Calculated properties

r2SCAN+SOC predicts that free carriers (electrons) in tetragonal BaPd$_2$P$_2$ [P4/mmm] (remark: The undoped crystal's own electrons and holes change the coefficient by 10 μV/K or more up to 10²¹ per cm³ at 300 K, up to 10²¹ at 600 K and up to 10²¹ at 900 K, and the second set's often at heavier doping and lower temperature too. Those values hang on the overlap, and on giving electrons and holes the same relaxation time. r2SCAN can close a real gap) has a Seebeck coefficient at 900 K and a carrier concentration of 1e+18 cm⁻³ of -7 μV K⁻¹, a Seebeck coefficient at 900 K and a carrier concentration of 1e+19 cm⁻³ of -7 μV K⁻¹, a Seebeck coefficient at 900 K and a carrier concentration of 1e+20 cm⁻³ of -7 μV K⁻¹ and a Seebeck coefficient at 900 K and a carrier concentration of 1e+21 cm⁻³ of -3 μV K⁻¹.
r2SCAN+SOC gives free holes in rhombohedral Cu$_3$VTe$_3$Se [R3m] (remark: The undoped crystal's own electrons and holes change the coefficient by 10 μV/K or more up to 10¹⁸ per cm³ at 600 K and up to 10¹⁹ at 900 K, and the second set's often at heavier doping and lower temperature too. Those values hang on the gap, and on giving electrons and holes the same relaxation time. r2SCAN usually makes a gap too narrow. HSE06 gives these bands a gap of 1.03 eV) a Seebeck coefficient at 900 K and a carrier concentration of 1e+18 cm⁻³ of 282 μV K⁻¹, a Seebeck coefficient at 900 K and a carrier concentration of 1e+19 cm⁻³ of 330 μV K⁻¹, a Seebeck coefficient at 900 K and a carrier concentration of 1e+20 cm⁻³ of 234 μV K⁻¹ and a Seebeck coefficient at 900 K and a carrier concentration of 1e+21 cm⁻³ of 114 μV K⁻¹.
HSE06+SOC gives free holes in monoclinic AgPb$_2$Br$_5$ [C2/c] a Seebeck coefficient at 900 K and a carrier concentration of 1e+18 cm⁻³ of 652 μV K⁻¹, a Seebeck coefficient at 900 K and a carrier concentration of 1e+19 cm⁻³ of 454 μV K⁻¹, a Seebeck coefficient at 900 K and a carrier concentration of 1e+20 cm⁻³ of 257 μV K⁻¹ and a Seebeck coefficient at 900 K and a carrier concentration of 1e+21 cm⁻³ of 80 μV K⁻¹.
HSE06+SOC predicts that holes in YWB4 [Pbam] has a Seebeck coefficient at 900 K and a carrier concentration of 1e+18 cm⁻³ of -39 μV K⁻¹, a Seebeck coefficient at 900 K and a carrier concentration of 1e+19 cm⁻³ of 55 μV K⁻¹, a Seebeck coefficient at 900 K and a carrier concentration of 1e+20 cm⁻³ of 245 μV K⁻¹ and a Seebeck coefficient at 900 K and a carrier concentration of 1e+21 cm⁻³ of 111 μV K⁻¹.